Calculated properties

compound & space group & theory & result \\
\hline
Ca$_6$Sb$_3$O$_2$ & I4/mmm & r2SCAN+rVV10 & electrons per atom (filled shells, Sb 5s) 1.8; band centre from the Fermi level (filled shells, Sb 5s) -8.01 eV; electrons per atom (filled shells, Sb 5p) 4.8; band centre from the Fermi level (filled shells, Sb 5p) -0.97 eV; electrons per atom (filled shells, O 2p) 5.4; band centre from the Fermi level (filled shells, O 2p) -2.88 eV \\
SrGa$_2$SnO$_6$ (strontium gallium tin oxide) & R$\bar{3}$ & r2SCAN meta-GGA & electrons per atom (filled shells, Sn 5p) 0.9; band centre from the valence band top (filled shells, Sn 5p) -3.05 eV; electrons per atom (filled shells, O 2p) 5.0; band centre from the valence band top (filled shells, O 2p) -1.67 eV \\
C$_{36}$H$_{26}$Cl$_2$N$_2$O$_8$ & P$\bar{1}$ & r2SCAN+rVV10 shifted to the HSE06 gap & refractive index at 589 nm (at 39° from a) 1.60; refractive index at 589 nm (at 50° from b) 1.97; refractive index at 589 nm (at 34° from c) 2.52 \\
intermetallic Y$_2$Ni$_2$Sn & P4/mbm & r2SCAN meta-GGA & interband ε2 (3 eV) 13; interband ε2 (5 eV) 6.6 \\
Ac2H2TeS & P-3m1 & r2SCAN with spin–orbit coupling & valence spin splitting 0.00 meV; valence spin splitting coefficient α 0.00 eV Å; conduction spin splitting 0.00 meV; conduction spin splitting coefficient α 0.00 eV Å \\
NaEuAlH$_6$ (sodium europium aluminum hydride) & F$\bar{4}$3m & r2SCAN meta-GGA & other spins edge below the valence band top 2.41 eV; other spins edge above the conduction band bottom 0.47 eV \\
TaO(PO4) & Cc & r2SCAN meta-GGA & cohesive energy with spin-orbit coupling 6.38 eV/atom \\
Eu(HF)(BF$_4$)$_2$F & P2$_1$/m & r2SCAN shifted to the HSE06 gap & onset of direct absorption at 1 per μm 4.62 eV; calculated onset above band gap 0.01 eV; onset of direct absorption at 10 per μm 4.81 eV; direct absorption at 589 nm 0.00 per μm; efficiency of an ideal solar cell 0.5 μm thick by direct absorption 0.0 % \\
TiBi4 & Ibam & r2SCAN+rVV10 & absorption of a small sphere in water (400 to 700 nm) 11 μm²/μm³; absorption of a small sphere in water (700 to 1350 nm) 3.9 μm²/μm³ \\
CrTiWO$_6$ (chromium titanium tungsten oxide) & P4$_2$nm & r2SCAN+U & site moments (Cr) 2.45 μB; site moments (Ti) 0.07 μB; site moments (W) 0.47 μB \\
LaPuS$_3$ (lanthanum plutonium sulfide) & Pnma & r2SCAN meta-GGA & mean Bader charge (La) 1.91 e; mean Bader charge (Pu) 1.84 e; mean Bader charge (S) -1.25 e \\
ScAuGa & P-6m2 & r2SCAN meta-GGA & unscreened plasma energy of free electrons 3.88 eV; least unscreened plasma energy over polarisations 3.62 eV; lowest plasmon 12.79 eV; plasmonic quality −ε1/ε2 at 633 nm 0.02; sunlight absorbed by an opaque piece 46 %; daylight through a 10 nm film 28 % \\
ZrRh2Cu & Fm-3m & r2SCAN meta-GGA & states at the Fermi level per eV per atom of its element (Zr 4d) 0.62; states at the Fermi level per eV per atom of its element (Rh 4d) 0.76; states at the Fermi level per eV per atom of its element (Cu 3d) 0.29 \\
AgBi$_2$NpO$_8$ (silver bismuth neptunium oxide) & P$\bar{1}$ & r2SCAN meta-GGA & energy above hull 85 meV/atom; cohesive energy 4.41 eV/atom; density 8.27 g/cm³; formation energy with spin-orbit coupling -1.480 eV/atom \\
LiMnAs2O7 & P1 & r2SCAN+U & electrons per atom (filled shells, O 2p) 5.0; band centre from the valence band top (filled shells, O 2p) -3.30 eV \\
Ca4N2S & Cmcm & r2SCAN meta-GGA & elastic constant (C11) 154 GPa; elastic constant (C12) 31.1 GPa; elastic constant (C13) 33.8 GPa; elastic constant (C22) 133 GPa; elastic constant (C23) 53.5 GPa; elastic constant (C33) 120 GPa \\
intermetallic Ru$_3$IrGa$_4$ & Pmmm & r2SCAN meta-GGA & electrons per atom (filled shells, Ru 4d) 7.5; band centre from the Fermi level (filled shells, Ru 4d) -2.05 eV; electrons per atom (filled shells, Ir 5d) 8.1; band centre from the Fermi level (filled shells, Ir 5d) -2.92 eV; electrons per atom (filled shells, Ga 4s) 0.9; band centre from the Fermi level (filled shells, Ga 4s) -7.65 eV \\
Na2SrHgBr6 & R3 & r2SCAN+rVV10 & energy above hull 56 meV/atom; cohesive energy 2.94 eV/atom; density 4.38 g/cm³; formation energy with spin-orbit coupling -1.548 eV/atom \\
intermetallic Ca$_3$AgSn$_3$Bi$_2$ & P$\bar{6}$2m & r2SCAN+rVV10 & interband ε2 (0.5 eV) 45; interband ε2 (0.75 eV) 28; interband ε2 (1 eV) 27; interband ε2 (1.25 eV) 22; interband ε2 (1.5 eV) 16; interband ε2 (2 eV) 14 \\
ordered CaSe$_{0.75}$S$_{0.25}$ & P2/c & r2SCAN with spin–orbit coupling & valence split off energy 0.34 eV; valence spin splitting 0.00 meV; valence spin splitting coefficient α 0.00 eV Å; conduction spin splitting 0.00 meV; conduction spin splitting coefficient α 0.00 eV Å \\
TlAgO(SeO$_4$) & C2/c & r2SCAN shifted to the HSE06 gap & refractive index at 589 nm (perpendicular to the bc plane) 1.95; refractive index at 589 nm (along c) 2.13; refractive index at 589 nm (along b) 2.31 \\
intermetallic Y$_2$Cu$_3$Ga$_6$ & P$\bar{6}$2m & r2SCAN meta-GGA & electrons per atom (filled shells, Ga 4p) 2.3; band centre from the Fermi level (filled shells, Ga 4p) -3.28 eV \\
intermetallic Zr$_2$PtGa$_2$ & P4/mbm & r2SCAN meta-GGA & states at the Fermi level 0.33 per eV per atom \\
Pt$_3$Te$_8$ (platinum telluride) & R$\bar{3}$ & r2SCAN+rVV10 & reflectance (450 nm) 53 %; reflectance (550 nm) 53 %; reflectance (633 nm) 57 %; reflectance (650 nm) 58 % \\